DFT results

PBEsol on HSE06 geometries gives a Si dangling bond (backed by three Si, a centre of the Pb family) with N in place of the Si (charge 0; 1.1 Å into the Si from the interface; nearest its centre are N at 0.0 Å, Si at 1.8 Å and Si at 1.8 Å) in a stack of SiO2/Si(001) (model 3) (remark: atoms' shifts narrowly missed their lab check; one small model of the interface) an initial-state Si 2p binding-energy shift caused by the defect (one atom 3.4 Å from the defect's centre, the higher in value of 2 sorts there) of 0.03 eV, an initial-state Si 2p binding-energy shift caused by the defect (one atom 3.6 Å from the defect's centre) of 0.05 eV, an initial-state Si 2p binding-energy shift caused by the defect (one atom 3.7 Å from the defect's centre, the lower in value of 2 sorts there) of 0.09 eV, an initial-state Si 2p binding-energy shift caused by the defect (one atom 3.7 Å from the defect's centre, the higher in value of 2 sorts there) of 0.16 eV, an initial-state Si 2p binding-energy shift caused by the defect (one atom 3.8 Å from the defect's centre) of 0.18 eV and an initial-state Si 2p binding-energy shift caused by the defect (one atom 4.0 Å from the defect's centre) of -0.08 eV. PBEsol on HSE06 geometries predicts that a Si dangling bond (backed by three Si, a centre of the Pb family) (charge +1; 1.1 Å into the Si from the Si/SiO2 interface at the channel's upper face; nearest its centre are Si at 0.0 Å, Si at 2.3 Å and Si at 2.3 Å) in a stack of HfO2/SiO2 on Si(110) (remark: atoms' shifts narrowly missed their lab check; one small model of the interface) has an initial-state Si 2p binding-energy shift caused by the defect (one atom 0.0 Å from the defect's centre) of 1.11 eV, an initial-state Si 2p binding-energy shift caused by the defect (mean over 3 atoms 2.3 Å from the defect's centre) of 0.48 eV, an initial-state Si 2p binding-energy shift caused by the defect (one atom 3.2 Å from the defect's centre) of 0.45 eV, an initial-state O 1s binding-energy shift caused by the defect (one atom 3.2 Å from the defect's centre) of 0.33 eV, an initial-state O 1s binding-energy shift caused by the defect (one atom 3.3 Å from the defect's centre) of 0.33 eV and an initial-state Si 2p binding-energy shift caused by the defect (mean over 2 atoms 3.6 Å from the defect's centre) of 0.34 eV.